DFT results

Q: What does DD-PBE0 on HSE06 geometries give for a complex of Co in an interstitial position and a substitutional Ga atom in silicon (Si) (charge 0, spin 1, about C3v symmetry, nucleus: Si with 4 Si at 2.35 to 2.36 Å, 4.55 Å from the atom with the most spin, mean of 3 alike) (remark: the isotropic part lacks core polarization)?
A: The Si-29 contact hyperfine constant is -3.73 MHz and the ²⁹Si anisotropic HFCC A_aniso (A∥ = A_iso + 2A_aniso) is -0.63 MHz.

Task: estimate the hybrid DFT (HSE06) result for a complex of a C interstitial and vanadium incorporated on the Si sublattice in 4H-silicon carbide (4H polytype, charge +1, spin 1, on the quasi-cubic site of Si, about C3v symmetry, nucleus: Si with 4 C at 1.85 to 1.90 Å, 3.21 Å from the atom with the most spin, mean of 6 alike) (remark: the ground state is unsure; the isotropic part lacks core polarization).
Answer: Si-29 contact hyperfine constant -7.71 MHz and ²⁹Si anisotropic HFCC A_aniso (A∥ = A_iso + 2A_aniso) -0.44 MHz